Calculated properties

BiB3O6 (Pca21), electron carriers | r2SCAN + spin-orbit coupling | thermoelectric power (TEP) at 600 K with doping of 1e+18 per cubic centimetre -680 uV/K | thermoelectric power (TEP) at 600 K with doping of 1e+19 per cubic centimetre -482 uV/K | thermoelectric power (TEP) at 600 K with doping of 1e+20 per cubic centimetre -285 uV/K | thermoelectric power (TEP) at 600 K with doping of 1e+21 per cubic centimetre -109 uV/K